Calculated properties

crystal, system, functional, remark, CBM depth below vacuum [eV]
GeSb2Se2Te2, "freestanding sheet, +2.4% biaxial strain in its plane", PBEsol, doubtful, 4.26
InGaSSe, "freestanding sheet, +2.4% uniaxial strain in its plane, at right angles to a shortest lattice vector", PBE, doubtful, 4.81
Pt4Tl2Bi3I3, sheet, vdW-DF-cx, doubtful, 3.76
ZrSnSe4, "freestanding sheet, -0.75% biaxial strain in its plane", HSE06, -, 6.03
InGaS2, "freestanding sheet, +1% biaxial strain in its plane", RPBE, doubtful, 4.73
SnSe (tin selenide), freestanding sheet, PBEsol, -, 3.54
GaN (gallium nitride), freestanding sheet, PBE, -, 3.13
Ge2PBr, "sheet, -1% biaxial strain in its plane", PBEsol, -, 4.25
NiBr2 (nickel bromide), freestanding sheet, HSE06, -, 3.91
GeSc2SeTe3, sheet, HSEsol, doubtful, 4.56
H2ZnO2, "sheet, +2% biaxial strain in its plane", r2SCAN, -, 1.19
GeSb2SeTe3, "freestanding sheet, +2% biaxial strain in its plane", HSE06@PBE, doubtful, 3.96
Hf2ZrTiN4Br4, "freestanding sheet, +0.75% biaxial strain in its plane", LDA, doubtful, 5.32
BiI3 (bismuth triiodide), freestanding sheet, HSE06@PBE, -, 3.61
MoSSe, "freestanding sheet, +2% biaxial strain in its plane", PBE, doubtful, 3.96
Bi2InSbTe6, "freestanding sheet, +2% biaxial strain in its plane", rSCAN, doubtful, 4.68